Simulation summary

[r²SCAN+rVV10] Si(100)-2×1 with the dangling bond of every dimer atom saturated by one H, etch step (*Si)2SiI2 + HI(g) → (*Si)SiI3 + *SiH (HI breaking the Si-Si back bond; once the site has reacted with 1 HI), 1.18 nm² cell: Si-I distance at the transition state (a bond that the reaction forms) = 3.55 Å, Si-H distance at the transition state (a bond that the reaction forms) = 1.80 Å, scissile I–H bond length in the transition structure = 2.40 angstrom, TS bond distance of the Si–Si bond cleaved in the reaction = 2.91 angstrom, lower bound for the imaginary wavenumber at the transition state = 319 1/cm
[r2SCAN] TiSi (Pnma), Y migration by the vacancy mechanism, on Ti's site, paired with a vacancy of Ti, axes b < c < a: μ(Y) at the transition state = 0 Bohr magnetons, transition-state relaxation volume = 18.1 Å³, shortest Y-Si interatomic distance at the saddle point = 2.65 angstrom, shortest Y-Ti interatomic distance at the saddle point = 3.20 angstrom
[HSE06 + transition-state theory with r²SCAN prefactors] a-In-Ga-Mg-O (In:Ga:Mg = 1:1:1) containing an H_i defect, 154-atom sample no. 1 (remark: a learned potential made the glass; the activation energy is too high, to judge by measurements on In-Ga-Zn oxides; corrected for the glass's own relaxation): log10 D (cm²/s) at 100 °C, EF at the CBM, with trapping in charge state -1 = -18.8, log10 D (cm²/s) at 200 °C, EF at the CBM, with trapping in charge state -1 = -14.9, log10 D (cm²/s) at 300 °C, EF at the CBM, with trapping in charge state -1 = -12.5, log10 D (cm²/s) at 400 °C, EF at the CBM, with trapping in charge state -1 = -10.8
[RPBE ΔSCF on r²SCAN+rVV10 geometries] Mo(110)-(2×1)-O (θ = 1/2, 3-fold hollow sites), Si atom (in C8H21N2Si; bonded to H and 2 N, and to O of the surface) of reacted SiH2(NHtBu)2 (split into C8H21N2Si (on O) and H (on Mo)), coverage 0.55 per nm² (remark: not checked against measurements; other products may be lower): core-level Si 2p3/2 binding-energy shift (relative to Si bonded to 2 H and 2 N in gaseous SiH2(NHtBu)2, after adding the adsorbate-free surface's work function) = 0.46 eV
[binary-encounter-Bethe (BEB) theory on G0W0 levels//ωB97X-D3(BJ)] gaseous B(NHMe)3, name: tris(methylamino)borane (remark: not checked against measurements): electron-impact total ionization cross section (TICS) at 10 eV = 0.486 Å², electron-impact total ionization cross section (TICS) at 12 eV = 1.26 Å², electron-impact total ionization cross section (TICS) at 15 eV = 2.89 Å², electron-impact total ionization cross section (TICS) at 20 eV = 7.01 Å², electron-impact total ionization cross section (TICS) at 30 eV = 13.1 Å², electron-impact total ionization cross section (TICS) at 50 eV = 18.1 Å²
[PBEsol] B interstitial in a metal–insulator–metal stack of amorphous Al₂O₃ with Ru(0001) electrodes, 1.5 Å from the electrode's outer plane at interface 1, 10.5×10¹³ per cm² (remark: one site in one model; not checked against measurements): formation energy at the electrode's Fermi level (against α-rhombohedral B) = -1.12 eV
[r²SCAN+rVV10] clean Rh(111), surface Rh atom (bonded to 9 Rh, and to N of the adsorbate; 0.1 Å above the adsorbate-free surface's top heavy atom; one of 2 alike) beside the adsorbed product of the step SiMe3* → SiMe2* + Me* (earlier: SiMe3(NMe2) dissociates at its bond to NMe2), coverage 1.01 per nm² (remark: the product may have lower forms): smallest bond length d(Rh–Rh) = 2.60 angstrom, largest bond length d(Rh–Rh) = 2.75 angstrom, length of the Rh-N bond to the adsorbed species = 2.09 angstrom
[r²SCAN-D4//ωB97X-D3(BJ)] the gas-phase ion-pair formation e⁻ + ScCl3(NMe3) → ScCl2(NMe3)⁺ + Cl⁻ + e⁻ (remark: not checked against measurements): thermochemical onset at 0 K = 7.67 eV